Computed values

Formula; Symmetry; Case; Method; Remark; Result
SrF2 (bulk); Fm-3m; etch reaction SrF2(s) + 2 H(Me2amd)(g) → Sr(Me2amd)2(g) + 2 HF(g) (Me2amd = N,N'-dimethylacetamidinate); ωB97M-V//r²SCAN+rVV10; only r2SCAN+rVV10 has a lab check's verdict; overall reaction energy per atom removed 5.43 eV
zinc-blende GeSi; F-43m; Ni on Ge's site; G₀W₀@r²SCAN + r²SCAN relaxation energies; "less sure for a partly filled d or f shell; a charge may not be stable; not converged with the cell's size; not checked against measurements"; transition level above valence band (-1/-2) 1.03 eV